First-principles data

otherwise H-covered Si(001)-2×1, reaction SiHCl3(g) → SiHCl2* + Cl* (dissociative adsorption) at the two atoms of one dimer (bare Si and bare Si), 2.36 nm² cell by transition-state theory on r²SCAN+rVV10 (remark: this method missed its lab check on barriers) -> log10 of the number of barrier crossings per second per free site from the gas at 1 Torr, 400 °C 1.9, log10 of the number of barrier crossings per second per free site from the gas at 1 Torr, 600 °C 1.8, log10 of the number of barrier crossings per second per free site from the gas at 1 Torr, 800 °C 1.8, log10 of the number of barrier crossings per second per free site from the gas at 1 Torr, 1000 °C 1.8, common logarithm of the rate constant in s⁻¹ for the adsorbed reactant to cross the barrier at 400 °C 10.5, common logarithm of the rate constant in s⁻¹ for the adsorbed reactant to cross the barrier at 600 °C 10.8
otherwise H-covered Si(001) with a (2×1) reconstruction, reaction AsH3(g) → AsH2* + H* (dissociative adsorption) at the two atoms of one dimer (bare Ge and bare Ge), 2.36 nm² cell by transition-state theory on r²SCAN+rVV10 (remark: this method missed its lab check on barriers) -> log10 of the number of barrier crossings per second per free site from the gas at 1 Torr, 400 °C 3.2, log10 of the number of barrier crossings per second per free site from the gas at 1 Torr, 600 °C 3.1, log10 of the number of barrier crossings per second per free site from the gas at 1 Torr, 800 °C 3.1, log10 of the number of barrier crossings per second per free site from the gas at 1 Torr, 1000 °C 3.1, common logarithm of the rate constant in s⁻¹ for the adsorbed reactant to cross the barrier at 400 °C 8.3, common logarithm of the rate constant in s⁻¹ for the adsorbed reactant to cross the barrier at 600 °C 9.2
OH-terminated a-SiO2, 4.1 OH/nm², etch step (*O)3SiF + H2O(g) → (*O)2SiF(OH) + *OH (H2O breaking the Si-O back bond), at a site where one Si atom starts bonded to F at 1.59, O at 1.60, O at 1.63, O at 1.63 Å, 1.45 nm² cell by transition-state theory on ωB97M-V//r²SCAN+rVV10 with a CCSD(T) cluster correction (remark: r2SCAN+rVV10 missed its lab check on barriers; one patch of a glass that a learned potential made; one site of one small amorphous model; the reference surface relaxed to a lower form; the surface is metastable, as it has a lower form) -> common logarithm of the reaction frequency per free site in s⁻¹ at 250 °C, gas supplied at 1 Torr -7.3, common logarithm of the reaction frequency per free site in s⁻¹ at 600 °C, gas supplied at 1 Torr -3.8, lg(k/s⁻¹) at 25 °C, reactant already adsorbed -14.3, lg(k/s⁻¹) at 250 °C, reactant already adsorbed -3.2, lg(k/s⁻¹) at 600 °C, reactant already adsorbed 2.7